Simulation summary

PBEsol ΔSCF on HSE06 geometries predicts that an Al atom (bonded to 4 O at 1.81 to 2.05 Å and 1 N at 1.90 Å; bonded to the added N; 2.1 Å into the amorphous Al2O3 from the interface) at an O vacancy with added NH (charge 0; at the interface) in a stack of a-Al2O3 on a-InGaZn4O7 (remark: atoms' shifts narrowly missed their lab check; one small model of the interface; includes a wider rearrangement of the stack; atoms move off their sites; the frozen core made Al's shifts 12% off in test molecules) has an Al 2p core-level shift relative to the same atom in the defect-free structure of -0.40 eV, an initial-state contribution to the Al 2p core-level shift relative to the same atom without the defect of -0.33 eV and a core-hole screening contribution to the Al 2p shift with respect to the same atom in the absence of the defect of -0.07 eV.
r2SCAN meta-GGA gives monoclinic (P21/c) Hf0.5Zr0.5O2 with Cr on 12.5% of the cation sites and compensating vacancies on 3.12% of the O sites (stress-free, one quasi-random Hf14Zr14Cr4O62 cell) (remark: not checked against measurements) a shortest cell edge in the pseudocubic setting of 5.089 Å, a second-longest pseudocubic lattice parameter of 5.185 Å and a length of the longest pseudocubic cell edge of 5.251 Å.
r2SCAN meta-GGA predicts that Al2O3 (R-3c) (corundum-type structure, in tension along [2-1-10], other stresses relaxed) has an initial modulus of elasticity of 434 GPa.
rev-vdW-DF2 with spin-orbit coupling gives a vdW trilayer of WS2 (AbA, bottom), MoS2 (CaC, middle) and WS2 (AcA, top) (stacking order: bottom → top, anions: uppercase, in-plane lattices: strained to match) (remark: not checked against measurements) an E_VBM(Γ) − E_vac (top side) of -5.490 eV, a layer-resolved VBM weight (layer 1, numbered bottom to top) of 33 %, a layer-resolved VBM weight (layer 2, numbered bottom to top) of 50 %, a layer-resolved VBM weight (layer 3, numbered bottom to top) of 17 %, an E_CBM(0.53 Γ→K) − E_vac (top side) of -4.413 eV and a wavefunction weight on layer 1 from the bottom at the conduction band edge E_c of 15 %.